Compound  Space group  Case  Theory  Remark  Static permittivity
In2 Nb1 O8 Ta1  P2  -  r²SCAN+D3(BJ)  -  18.1
Be2SrAs2  P-3m1  -  SOGGA  doubtful  16.6
Cd1 Ga4 P4 Se1  R3m  -  DFT (PBEsol)  doubtful  12.8
As2 H2 K3 Rb1 Zn2  Pm  -1.2% [001] uniaxial strain  DFT (PBEsol)  -  10.3